Calculated properties

Formula; System; Theory; Remark; Result
polar o-HfO2 with 6.25% of the cations replaced by Y and 1.56% of the O sites left vacant as compensation; (001) film, 0% biaxial strain, Hf30Y2O63 SQS cell, single domain, axis 1 = long axis, axis 3 ∥ P (fluorite reference); DFT (LDA); not checked against measurements; "elastic constant C44 90 GPa; elastic constant C55 89 GPa; elastic constant C66 128 GPa"
pristine C54 TiSi2(001); Cl atom (bonded to 2 Ti of the surface) of adsorbed atomic Cl, at a coverage of 0.64/nm²; r2SCAN ΔSCF on r2SCAN+rVV10 geometries; "not checked against measurements; the thin slab distorts; the surface is metastable, as it has a lower form; includes a rearrangement of the slab; a bond of the surface opens"; "core-level Cl 2p3/2 binding-energy shift (relative to Cl bonded to H in gaseous HCl, after adding the adsorbate-free surface's work function) -4.89 eV; initial-state part of the Cl 2p3/2 shift (relative to Cl bonded to H in gaseous HCl, after adding the adsorbate-free surface's work function) -0.86 eV; final-state (screening) part of the Cl 2p3/2 shift (relative to Cl bonded to H in gaseous HCl, after adding the adsorbate-free surface's work function) -4.03 eV"
gaseous IrMeCl3; name: trichloro(methyl)iridium; PBE0-D3(BJ)//ωB97X-D3(BJ); "not checked against measurements; a ground state's spin is unsure"; "adiabatic electron affinity 3.21 eV; anion vertical detachment energy 3.44 eV"
bilayer of α-In2Se3-type In2S3 (fourfold side down) on α-In2Se3-type In2S3 (fourfold side up) midway between AcBbA BcCaB and AcBbA CaAbC stacking; site letters run upward, cations lowercase and anions uppercase, external field D/ε0 measured along the upward surface normal, nuclei fixed; DFT (LDA); not checked against measurements; energy relative to AcBbA BcCaB stacking at 2 V/nm 20.64 meV per unit cell
gas-phase ion-pair formation e⁻ + AlCl(OSiMe3) → Al(OSiMe3)⁺ + Cl⁻ + e⁻; -; ωB97M-V//ωB97X-D3(BJ); not checked against measurements; thermochemical threshold energy at 0 K 7.89 eV
Si(100)-(2×1):Cl with one Cl per dimer atom; etch step (*Si)2(*SiCl)SiCl + H2O(g) → (*Si)2(*SiCl)Si(OH) + HCl(g) (H2O replacing Cl), lateral cell size: 1.18 nm²; rev-vdW-DF2//r2SCAN+rVV10; not checked against measurements; "adsorption energy before reaction (negative if bound) -0.34 eV; reaction energy (from the separated reactants to the separated products) 0.18 eV; reaction energy (from the separated reactants to the adsorbed products, before desorption) 0.15 eV; desorption energy of the gaseous product 0.02 eV"
gas-phase dissociative electron attachment e⁻ + ZnEt(OEt) → ZnEt + OEt⁻; -; PBE0-D3(BJ)//ωB97X-D3(BJ); not checked against measurements; thermochemical threshold energy at 0 K 1.98 eV
amorphous In-Ga-Zn-O (In:Ga:Zn = 2:3:1); "O atom (bonded to 2 In and 1 Ga; 3.14 Å from the defect) at an O vacancy holding two H (charge +2; as one H on metal and a hydroxyl; the missing O was bonded to 2 In, 1 Ga and 1 Zn; nearest metals Ga at 1.8 Å, In at 2.2 Å, Zn at 2.5 Å, In at 2.5 Å and In at 3.6 Å)"; LAK on r2SCAN geometries; "such values missed their lab check; a learned potential made the glass"; quadrupole coupling C_Q of ¹⁷O 4.95 MHz
O vacancy near the interface of SiO2 on Si0.75Ge0.25(001) at the in-plane lattice constant of Si; 0.2 Å from the interface 2 plane, in Si0.75Ge0.25, coordinated to 2 Si; DFT-HSE06; one site in one model; "net spin moment (charge state +2) 0.00 μB; shortest distance across the vacancy, Si-Si (charge state +2) 4.89 Å"
reaction Ti(CH3CH(CH3)O)3* → Ti(CH3CH(CH3)O)2* + CH3CH(CH3)O* on Al-terminated γ-TiAl(110); -; harmonic transition-state theory on RPBE//rev-vdW-DF2; "may include the slab's own magnetism; the program warned about an electronic state"; "log10 of the forward rate constant in s⁻¹ (200 °C) 2.3; log10 of the forward rate constant in s⁻¹ (300 °C) 4.0; log10 of the forward rate constant in s⁻¹ (400 °C) 5.2; log10 of the backward rate constant in s⁻¹ (300 °C, per site at unit coverages) 8.2"
CH3N(CH3)CHC(CH2)O adsorbed on Cu(111); -; rev-vdW-DF2; -; "shortest bond from adsorbate C to surface Cu 2.08 Å; shortest bond from adsorbate O to surface Cu 2.03 Å; longest C-C bond length within the adsorbate 1.47 Å; C-O bond length within the adsorbate 1.29 Å; longest C-N bond length within the adsorbate 1.45 Å"
β-Si3N4(0001) with 6.0 NH2 and 6.0 NH per nm²; "C atom (in C9H24HfN3; bonded to 3 H and N; C-N 1.45 Å) of the adsorbed product of the step N-H* + Hf(NEtMe)4 → N-Hf(NEtMe)3* + HNEtMe, coverage 0.67 per nm²"; r2SCAN on r2SCAN+rVV10 geometries; the product may have lower forms; "Bader charge of C (ground state) 0.37 e; Bader charge of C (with the core hole, counting its charge) -0.77 e; adsorbate's gain of Bader electrons with the core hole (which overstates the charge transfer) 0.12"